Computed values

## cubic platinum antimonide Pt7Sb [#225]
the bands' velocities (r²SCAN, with PBEsol's spin-orbit correction) results
plasma energy ħω_p (r2SCAN): 3.16 eV

## tetragonal La2Cu2Sn intermetallic [#127]
r²SCAN, for the best-conducting or the mean polarisation results
lowest plasmon energy for the most conductive or the average polarisation: 12.45 eV